DFT results

Within HSE06@PBE, the (11-20) surface of Ga3AlAs4 (P3m1) (10.0 Å film) is found to have an electron affinity (EA) of 3.63 eV. The (11-20) face of trigonal ordered Ge0.75Si0.25 (P3m1, no. 156) (7.9 Å thick hydrogen-passivated film) was studied in hybrid DFT (HSE06), where its electron affinity (EA) equals 3.01 eV. The (0001) face of hexagonal Li3Sb (12.5-Å-thick slab) was studied in RPBE+D3, where its electron affinity (EA) equals 2.20 eV. Experiment gives Li3Sb (hexagonal, P63/mmc) an electron affinity of 2.9 eV (n-type photocathode). Within HSE06@PBE, the (11-20) face of rhombohedral GaAlPSb (R3m, no. 160) (4.1-Å-thick slab) is found to have an electron affinity (EA) of 3.39 eV. Within DFT (PBE), a sheet of BiSbSTe2 (remark: doubtful) is found to have an electron affinity (EA) of 4.98 eV. Within DFT-LDA, the (110) face of tetragonal Y2Sc2InN5 (I4/mmm, no. 139) (7.1-Å-thick slab) is found to have an electron affinity (EA) of 3.37 eV. Within DFT-LDA, a two-dimensional crystal of monoclinic ZrSnSSe3 (Cm, no. 8) (2 ML) (remark: doubtful) is found to have an electron affinity (EA) of 5.53 eV. Within HSE06@PBE, the (100) face of ferroelectric orthorhombic HfO2 (7.9-Å-thick slab) is found to have an electron affinity (EA) of 2.42 eV. Experiment gives HfO2 (phase not stated) an electron affinity of 2.5 eV.